{"compound": "HfZr4N", "space_group": "P-1", "system": "(110) surface, 7.4 Å film", "method": "HSE03", "remark": "doubtful: it includes the strain energy of another functional's geometry", "surface energy [J/m²]": 1.92}
{"compound": "K2HTiF7", "space_group": "P21/m", "system": "bismuth dopant on a titanium site (Bi(Ti)), 1 in 4", "method": "HSE06", "lattice constant a [Å]": 6.192, "lattice constant b [Å]": 6.136, "lattice constant c [Å]": 9.342, "mean distance from the doped site to its 6 nearest neighbours [Å]": 2.120, "change in volume per atom [%]": 3.522}
{"compound": "(100)-oriented FeRhNi2 surface", "space_group": "I4/mmm", "system": "7.1 Å film", "method": "HSE12s", "remark": "doubtful", "work function [eV]": 4.02}
{"compound": "(110)-oriented TaPd2Cu surface", "space_group": "P4/mmm", "system": "4.0 Å film", "method": "r²SCAN+SOC", "work function [eV]": 4.51}
{"compound": "ScNi2B", "space_group": "P3212", "system": "Pt substituting for Ni, 1 in 18", "method": "HSE06", "remark": "doubtful: it includes the strain energy of another functional's geometry", "substitution energy [eV]": -1.07}
{"compound": "Y4AlS3", "space_group": "Cmmm", "system": "Cd substituting for Al, 1 in 4", "method": "PET-OMat-S (machine-learned potential)", "substitution energy [eV]": 0.41}
{"compound": "(0001)-oriented Sn2Se3 surface", "space_group": "R-3c", "system": "6.5 Å film", "method": "r2SCAN", "electron affinity [eV]": 4.41}
{"compound": "Ag2Pt2AlGa", "space_group": "Pm", "method": "PBEsol", "formation energy [eV per atom]": -0.42}
{"compound": "(100)-oriented Fe5B2 surface", "space_group": "Cmmm", "system": "4.3 Å film", "method": "r2SCAN", "density of states within about 0.2 eV of the Fermi level [states/eV per atom]": 0.703, "spin polarisation near the Fermi level [%]": -50.83, "largest spin moment on one atom [μB]": 3.249}
{"compound": "(100)-oriented Fr2MoOCl5 surface", "space_group": "I4mm", "system": "14.5 Å film", "method": "BEEF-vdW", "electron affinity [eV]": 4.88}
{"compound": "Mo3VS6Se2", "space_group": "P-6m2", "method": "HSE12s", "calculated widest gap near the Fermi level [eV]": 0.968, "calculated gap between filled and empty levels [eV]": 0.968, "largest spin moment on one atom [μB]": 1.350}
{"compound": "delafossite PtCoO2", "method": "r²SCAN+rVV10", "density of states within about 0.4 eV of the Fermi level [states/eV per atom]": 0.154}
{"compound": "(100)-oriented BaZnO2 surface", "space_group": "Pna21", "system": "9.5 Å film", "method": "LDA", "ionization energy [eV]": 3.08}
{"compound": "Nb3In", "space_group": "Pm-3n", "system": "zirconium dopant on a niobium site (Zr(Nb)), 1 in 24", "method": "r2SCAN", "density of states within about 0.4 eV of the Fermi level [states/eV per atom]": 1.162}
{"compound": "MoSi3C4", "space_group": "Pmm2", "system": "neutral silicon monovacancy (V(Si)) (site 2 of 2), 32-atom cell", "method": "MS-PBEl", "density of states within about 0.4 eV of the Fermi level [states/eV per atom]": 0.364}
{"compound": "Y3Ru2Au", "space_group": "P4/mmm", "system": "lithium dopant on a gold site (Li(Au)), 1 in 4", "method": "r2SCAN", "lattice constant a [Å]": 3.419, "lattice constant c [Å]": 10.68, "mean distance from the doped site to its 14 nearest neighbours [Å]": 3.280, "change in volume per atom [%]": 0.438}